BaZrAs₂O₈ [#12] by MACE-MPA-0 (machine-learned potential) -> enthalpy of formation -2.34 eV per atom
Bi₂P₂Te₄IBr₃ [#8] by LDA (remark: doubtful: it includes the strain energy of another functional's geometry) -> enthalpy of formation -0.34 eV per atom
Ga₂Al₃As₄Bi [#160] by PET-OMat-S (machine-learned potential) -> enthalpy of formation -0.26 eV per atom
sodium lanthanum tin oxide (NaLaSnO₄) [#129] by r2SCAN -> enthalpy of formation -2.46 eV per atom
baddeleyite-type hafnium oxide by vdW-DF (remark: doubtful: it includes the strain energy of another functional's geometry) -> enthalpy of formation -3.72 eV per atom; vs experiment: formation enthalpy -1144.7 kJ/mol (monoclinic, 298 K)
NbBTe [#166] by rVV10 -> enthalpy of formation -0.48 eV per atom
AgLaZnIn2 [I4mm] by SevenNet-0 (machine-learned potential) -> enthalpy of formation -0.37 eV per atom
inverse Heusler Mn₂NiSn by PET-OMat-S (machine-learned potential) (remark: not the ground state) -> enthalpy of formation 0.02 eV per atom
NiAs-type scandium monotelluride by r2SCAN+rVV10 (remark: doubtful: it includes the strain energy of another functional's geometry) -> enthalpy of formation -1.37 eV per atom
Cs2RbK3At6 [Cm] by r2SCAN -> enthalpy of formation -1.76 eV per atom
GeSiO4 [Cmmm] by rMS-RPBEl -> enthalpy of formation -1.96 eV per atom
ScAg₃As₂O₈ [#12] by HSE06 -> enthalpy of formation -1.40 eV per atom
tantalum niobium nitride (Ta₅NbN₆) [#139] by r2SCAN+SOC -> enthalpy of formation -0.82 eV per atom
ZnCdSn₂P₃Sb [#1] by PET-OMAD-S (machine-learned potential) -> enthalpy of formation -0.08 eV per atom
zirconium monosilicide [#216] by HSE06 (remark: doubtful: it includes the strain energy of another functional's geometry) -> enthalpy of formation 0.40 eV per atom; vs experiment: ZrSi (FeB type, Pnma): formation enthalpy -37 kcal/mol (298 K)
scandium gallium nitride (Sc₂GaN₃) [#156] by HSE06 -> enthalpy of formation -1.29 eV per atom